First-principles data

[DFT-PBEsol] YNiP2 (No. 119): ΔHf = -1.14 eV atom⁻¹
[DFT-HSE06] Al5N2As3 (R3m): ΔHf = -0.51 eV atom⁻¹